Computed values

Calculations on the recoil ejection of H from the surface of α-cristobalite SiO2(101) with 4.9 OCH3 per nm² (one trajectory with 4.96 eV imparted along the outward normal to the topmost atom, H, held to the surface by 1 H-C bond, 1.63 nm² surface cell at 0 K) with r2SCAN molecular dynamics yield a net upward shift of the hydrogen atom 1.88 fs into the trajectory of 0.53 Å, a net upward shift of the hydrogen atom 4.51 fs into the trajectory of 1.05 Å, a net upward shift of the hydrogen atom 8.66 fs into the trajectory of 1.56 Å, a net upward shift of the hydrogen atom 14.52 fs into the trajectory of 2.06 Å and a net upward shift of the hydrogen atom 21.93 fs into the trajectory of 2.56 Å.